First-principles data

## Mg₅Ti₃O₈ in P-6m2, no. 187
DFT (r2SCAN) results
E_f: -2.83 eV atom⁻¹

## Ca₅InGe₉O₂₄ in Cm, no. 8
hybrid DFT (HSE06) results
cell volume per atom: 11.7 Å3/atom

## Cs₃Pd₄Sn₂ in P-6, no. 174
r2SCAN+rVV10 results
crystallographic density Dx: 5.00 g/cm3
energy relative to competing phases: 168 meV per atom
crystal binding energy relative to isolated atoms: 3.22 eV atom⁻¹
Fermi-level density of states: 0.70 per eV per atom

## AgCuO₂ in C2/m, no. 12
DFT (r2SCAN) results
weight fraction released as O₂ in the first step: 7.9 %

## Ba₂₀Bi₃Sc₈O₂₈ in P4/mmm, no. 123
DFT (r2SCAN) results
E_f: -3.00 eV atom⁻¹

## LiCaGaAsS in R-3m
DFT (r2SCAN) results
G-modulus: 42 GPa
tensile modulus: 100 GPa

## CuHg2Te2I in Cmc21
hybrid DFT (HSE06) results
calculated direct band gap: 1.00 eV

## (11-20) La₃AsSe₃ surface in R3c, no. 161
r2SCAN+rVV10 results
remark: may be polar
E_surf: 1.11 J/m^2

## TlBi5B10O24 in P-1
HSE06+D3 results
E_f: -2.02 eV atom⁻¹

## Sc₇GeS₅ in Cmcm, no. 63
r2SCAN+rVV10 results
total magnetic moment per atom: 0.00 Bohr magnetons per atom

## Na₂LiSn₃N₃ in Cmc2₁, no. 36
r2SCAN+rVV10 results
calculated energy gap: 1.60 eV

## KNH2 in P21/m, (001) surface
band alignment in G0W0 (on r2SCAN's bands) results
remark: about 1.0 eV less on a face of like energy
IP (G0W0, most stable surface): 5.76 eV
G0W0 electron affinity: 0.70 eV